Simulation summary

r²SCAN run on an extra O atom in amorphous Ti42Si8N50, in one cell, at the most stable site, with nearby atoms Si 1.66, Ti 1.91, Ti 2.32 Å away (remark: a learned potential made the glass) finished: vibrational frequency of O in the fixed host (lowest of three modes) = 258 cm⁻¹, vibrational frequency of O in the fixed host (middle of three modes) = 482 cm⁻¹, vibrational frequency of O in the fixed host (highest of three modes) = 749 cm⁻¹